Within r2SCAN+U, NiV9O15 (space group P-1) is found to have a Ni 3d contribution to N(EF) in states per eV per Ni atom of 0.040, a V 3d contribution to N(EF) in states per eV per V atom of 0.43 and an O 2p contribution to N(EF) in states per eV per O atom of 0.077.
Within r2SCAN, Al4SrRaO8 (space group Imm2) is found to have a dNN(Al–O) of 1.75 Å, a dNN(Sr–O) of 2.55 Å and a dNN(Ra–O) of 2.87 Å.